First-principles data

- InAg2Sb (Pmmm): DFT-LDA (remark: doubtful: it relaxed to a cell whose proportions differ from the given one's by over 8%) formation energy from the elements 0.20 eV atom⁻¹
- Mn₂OsSn (F-43m, No. 216): hybrid DFT (HSE06) formation energy from the elements 0.05 eV atom⁻¹
- ZrPdGe₂ (P4/nmm, No. 129): DFT (PBEsol) formation energy from the elements -0.69 eV atom⁻¹
- ZrRhPdCu (Pmmm): hybrid DFT (HSE06) (remark: doubtful: it includes the strain energy of another functional's geometry) formation energy from the elements -0.78 eV atom⁻¹
- La₂RuCuC (P4/mmm, No. 123): vdW-DF (remark: doubtful: it includes the strain energy of another functional's geometry) formation energy from the elements -0.27 eV atom⁻¹
- BaAu2SiSe4 (I222): DFT-LDA (remark: doubtful: it relaxed to a cell whose proportions differ from the given one's by over 8%) formation energy from the elements -0.71 eV atom⁻¹
- AlInGa2As3Sb (Amm2): PET-OMat-S+D3(BJ) (machine-learned potential) formation energy from the elements -0.18 eV atom⁻¹
- RuRh4Co5 (P4/mmm): DFT (r2SCAN) formation energy from the elements 0.01 eV atom⁻¹
- Cd2La3In (P4/mmm): DFT-LDA (remark: doubtful: it includes the strain energy of another functional's geometry) formation energy from the elements -0.38 eV atom⁻¹
- Ta₃Mo₂ (I4/mmm, No. 139): r2SCAN+SOC (remark: doubtful: it includes the strain energy of another functional's geometry) formation energy from the elements -0.17 eV atom⁻¹
- Zr₂HfGa₅ (I4mm, No. 107): hybrid DFT (HSE06) (remark: doubtful: it includes the strain energy of another functional's geometry) formation energy from the elements -0.52 eV atom⁻¹
- ordered RbBr₀.₇₅I₀.₂₅ (Cmmm, No. 65): AM05 formation energy from the elements -1.90 eV atom⁻¹
- NaScS2 (P-3m1): DFT (r2SCAN) formation energy from the elements -2.00 eV atom⁻¹
- GaMg2Ge (R3m): DFT-LDA formation energy from the elements 0.06 eV atom⁻¹
- ordered Mg₀.₅Cd₀.₅CoO₂ (R3m, No. 160): DFT (r2SCAN) (remark: not the ground state) formation energy from the elements -1.50 eV atom⁻¹
- BeCd₂Te₃ (Cmc2₁, No. 36): r2SCAN+D3(BJ)-ATM formation energy from the elements -0.49 eV atom⁻¹
- CaSbAsO₆ (P312, No. 149): OFR2 formation energy from the elements -1.87 eV atom⁻¹
- GdLuCo₂Si₂ (Imma, No. 74): DFT (r2SCAN) formation energy from the elements -0.69 eV atom⁻¹
- K₃HCl₂ (P-3m1, No. 164): r2SCAN+rVV10 formation energy from the elements -1.61 eV atom⁻¹
- ZnCdInPN4 (Pc): r2SCAN+D4 (remark: doubtful: it includes the strain energy of another functional's geometry) formation energy from the elements -0.38 eV atom⁻¹
- B6Si (R-3m): DFT (PBEsol) formation energy from the elements 0.06 eV atom⁻¹ [experiment: B6Si (phase not stated): formation enthalpy -117 kJ/mol]
- Lu₂SnN (R-3m, No. 166): r2SCAN+D3(BJ) formation energy from the elements -1.36 eV atom⁻¹
- Ba2SrSiO5 (I4/mcm): optB88-vdW (remark: doubtful: it includes the strain energy of another functional's geometry) formation energy from the elements -3.18 eV atom⁻¹
- NbMoGe₂Si₂ (Amm2, No. 38): SevenNet-l3i5 (machine-learned potential) formation energy from the elements -0.28 eV atom⁻¹